First-principles data

At the r2SCAN level, Ru₂SiGe in P2₁, No. 4 shows a compression modulus of 202 GPa.

According to MACE-MPA-0 (machine-learned potential), La3SiN in Cmcm (remark: doubtful: it relaxed to a cell whose proportions differ from the given one's by over 8%) has a compression modulus of 56 GPa.

According to MACE-MPA-0+D3(BJ) (machine-learned potential), Sc₂MgSe₂S₂ in C2, No. 5 has a compression modulus of 33 GPa.

At the r2SCAN level, TlCu₇ in Fm-3m, No. 225 shows a compression modulus of 137 GPa.

At the LDA level, TlInBiH in P3m1 shows a compression modulus of 35 GPa.

At the PET-MAD-S 1.6 (machine-learned potential) level, Zn₄CuBa₅ in P4/mmm, No. 123 shows a compression modulus of 24 GPa.

According to SevenNet-l3i5 (machine-learned potential), Mg₃Zn₃Se₂Te₄ in Cm, No. 8 has a compression modulus of 41 GPa.

At the r2SCAN level, AlGaAs₂ in C2/m, No. 12 shows a compression modulus of 68 GPa.